Simulation summary

| Formula | System | Functional | Highest occupied level of the slab (before the step, relative to vacuum) [eV] | Lowest unoccupied level of the slab (before the step, relative to vacuum) [eV] | Change in the cell's outward dipole (at the transition state, from the surface before the step) [e Å] |
|---|---|---|---|---|---|
| OH-terminated α-quartz SiO₂(0001) (geminal silanols, 9.7 OH/nm²) | etch step (*O)SiF3 + Cl2(g) → *OCl + SiClF3(g) (Cl2 breaking the last Si-O back bond; once the site has reacted with 1 HF), 1.44 nm² surface cell | r2SCAN+rVV10 | -8.18 | -1.92 | 0.03 |